PET-OMat-S (machine-learned potential) run on Co2NiCu (space group P4mm) finished: volume = 11.1 Å3/atom
DD-r2SCANH run on Mg2SnSiN4 (space group I-42m) finished: calculated smallest valence-to-conduction band gap at the same k-point = 3.811 eV
PET-MAD-S 1.6 (machine-learned potential) run on TaIr7 (space group Fm-3m) finished: min. optical phonon freq. at Γ (imag. as negative) = 89.35 1/cm
DFT (r2SCAN) run on La2Ir3GaSi4 (space group P-4m2) finished: volume = 18.0 Å3/atom
hybrid DFT (HSE06) run on InGa3Al4Sb8 (space group R3m) finished: ρ_calc = 4.885 g/cm³, avg. NN distance rNN = 2.673 angstrom, unit-cell edge length a = 4.388 angstrom, cell parameter along the c axis = 85.99 angstrom, average of the 4 shortest interatomic distances from the Sb site = 2.688 angstrom
DFT (LDA) run on Hg3SnS4 (space group Pm-3m) finished: Poisson's ratio (Voigt–Reuss–Hill average) = 0.346, speed of sound (longitudinal, polycrystalline) = 4.029 km s⁻¹, isotropic aggregate VS = 1.957 km s⁻¹, θD from the mean sound velocity = 240.4 K
r2SCAN50 run on In6AlSb7 (space group R3m), [1-100] axis strained uniaxially by +1.5% finished: calculated smallest valence-to-conduction band gap at the same k-point = 2.123 eV
DD-r2SCANH run on Na2AlH5 (space group P4/mmm) finished: calculated smallest valence-to-conduction band gap at the same k-point = 4.864 eV
hybrid DFT (HSE06) run on PbGeTe6 (space group P4/mmm) finished: average DOS within approximately ±0.2 eV of the Fermi level = 0.307 states/eV per atom
DFT (LDA) run on LuPt2Al (space group Fm-3m), on the lattice of ScPt2Al finished: average DOS within approximately ±0.2 eV of the Fermi level = 0.408 states/eV per atom, mean carrier speed at the Fermi energy = 8.201 10⁵ m/s
PET-OMat-S (machine-learned potential) run on Sc3IrCuNiAl3 (space group P-62m) finished: bulk elastic modulus = 105 GPa
hybrid DFT (HSE06) run on V3NiN (space group Pm-3m) finished: calculated electronic band gap = 0.00 eV